Simulation summary

formula & space group & theory & result \\
\hline
Tl$_{3}$BSe$_{3}$ & P2$_{1}$/m & r²SCAN+rVV10 shifted to the HSE06 gap & refractive index in the long-wavelength limit 3.01; high-frequency relative permittivity 9.05; index of refraction at 589 nm 3.70; double refraction at long wavelengths 0.344; birefringence at a wavelength of 589 nm 0.657; direct absorption onset at α = 1 μm⁻¹ 1.86 eV \\
Ba$_{2}$BS$_{6}$ & P2$_{1}$/c & r²SCAN+rVV10 shifted to the HSE06 gap & refractive index in the long-wavelength limit 2.21; high-frequency relative permittivity 4.87; index of refraction at 589 nm 2.30; double refraction at long wavelengths 0.065; birefringence at a wavelength of 589 nm 0.075; Abbe value 16 \\
Na$_{3}$NpO$_{4}$(OH)$_{2}$ & Fdd2 & r²SCAN shifted to the HSE06 gap & refractive index in the long-wavelength limit 1.76; high-frequency relative permittivity 3.10; index of refraction at 589 nm 1.80; double refraction at long wavelengths 0.118; birefringence at a wavelength of 589 nm 0.125; Abbe value 26 \\
ordered TlI$_{0.4}$Br$_{0.6}$ & C2/m & r²SCAN+rVV10 shifted to the HSE06 gap & refractive index in the long-wavelength limit 2.29; high-frequency relative permittivity 5.22; index of refraction at 589 nm 2.44; double refraction at long wavelengths 0.036; birefringence at a wavelength of 589 nm 0.046; direct absorption onset at α = 1 μm⁻¹ 2.73 eV \\
RbMgPO4·6H2O & Pmn21 & r²SCAN+rVV10 shifted to the HSE06 gap & refractive index in the long-wavelength limit 1.50; high-frequency relative permittivity 2.24; index of refraction at 589 nm 1.51; double refraction at long wavelengths 0.004; birefringence at a wavelength of 589 nm 0.004; Abbe value 85 \\
C$_{16}$H$_{18}$ClN$_{3}$O & P$\bar{1}$ & r²SCAN+rVV10 shifted to the HSE06 gap & refractive index in the long-wavelength limit 1.82; high-frequency relative permittivity 3.32; index of refraction at 589 nm 1.90; double refraction at long wavelengths 0.486; birefringence at a wavelength of 589 nm 0.605; Abbe value 12 \\
MgZnNiMnTi$_{4}$O$_{12}$ & P1 & r²SCAN+U shifted to the HSE06 gap & refractive index in the long-wavelength limit 2.20; high-frequency relative permittivity 4.84; index of refraction at 589 nm 2.28; double refraction at long wavelengths 0.136; birefringence at a wavelength of 589 nm 0.152; Abbe value 19 \\
NaHg$_{2}$AcF$_{8}$ & P2/m & r²SCAN shifted to the HSE06 gap & refractive index in the long-wavelength limit 1.61; high-frequency relative permittivity 2.58; index of refraction at 589 nm 1.63; double refraction at long wavelengths 0.031; birefringence at a wavelength of 589 nm 0.034; Abbe value 46 \\
La$_{7}$TcBr$_{12}$ & R$\bar{3}$ & r²SCAN+rVV10 shifted to the HSE06 gap & refractive index in the long-wavelength limit 3.35; high-frequency relative permittivity 11.2; index of refraction at 589 nm 2.46; double refraction at long wavelengths 1.886; birefringence at a wavelength of 589 nm 0.244; direct absorption onset at α = 1 μm⁻¹ 0.39 eV \\
LiYb$_{2}$F$_{7}$ & Cmm2 & r²SCAN shifted to the HSE06 gap & refractive index in the long-wavelength limit 1.36; high-frequency relative permittivity 1.85; index of refraction at 589 nm 1.36; double refraction at long wavelengths 0.009; birefringence at a wavelength of 589 nm 0.009; Abbe value 140 \\
ordered Sr$_{0.5}$Ca$_{0.5}$Te & P6$_{3}$/mmc & r²SCAN+rVV10 shifted to the HSE06 gap & refractive index in the long-wavelength limit 2.39; high-frequency relative permittivity 5.72; index of refraction at 589 nm 2.58; double refraction at long wavelengths 0.079; birefringence at a wavelength of 589 nm 0.127; direct absorption onset at α = 1 μm⁻¹ 2.94 eV \\
GaAsO$_{3}$ & Pcca & r²SCAN shifted to the HSE06 gap & refractive index in the long-wavelength limit 2.02; high-frequency relative permittivity 4.09; index of refraction at 589 nm 2.07; double refraction at long wavelengths 0.188; birefringence at a wavelength of 589 nm 0.209; Abbe value 28 \\